DFT results

The reaction Ru(PhEt)(Et-chd) → Ru(PhEt)* + Et-chd (Ru(PhEt)(Et-chd) = (1-ethyl-1,4-cyclohexadiene)(ethylbenzene)ruthenium) on F-terminated amorphous SiO₂ (4.1 F nm⁻²) (lateral cell area: 1.45 nm²) was studied in r²SCAN+rVV10 (remark: a structure isn't fully relaxed; an unconfirmed saddle; one patch of a glass that a learned potential made; the slab has a lower form), where its atoms-in-molecules (AIM) charge of the reacting F atom at the transition state equals -0.87 e and its atoms-in-molecules (AIM) charge of the reacting Ru atom at the transition state equals 0.64 e.

Within optB88-vdW//r²SCAN+rVV10, the reaction [C3H2N2]H* + MoCl5 → [C3H2N2]MoCl4* + HCl at a full inhibitor layer of imidazole (bound by imidazole → C3H3N2* + ½ H2; 6.1 per nm²) on bare W(110) (1.48 nm² cell) (remark: not checked against measurements; from a constrained structure, not a true saddle) is found to have an apparent barrier (transition state vs. separated reactants) of -0.64 eV.